DFT results

Formula	Case	Theory	Remark	Core-level F 1s binding-energy shift (relative to F bonded to Mo in gaseous MoF6) [eV]
HfO<sub>2</sub>(-111) (monoclinic, hydroxylated, 2.3 terminal OH + 2.3 bridging OH + 2.3 H<sub>2</sub>O per nm²)	F atom (bonded to Mo, and to Hf of the surface; accepting an H bond from O; F-Mo 2.12 Å, F-surface Hf 2.16 Å; one of 2 alike) of intact adsorbed MoF6, adsorption density 0.76 nm⁻²	HSE06 ΔSCF on r2SCAN+rVV10 geometries	not checked against measurements; a bond of the surface opens	-3.63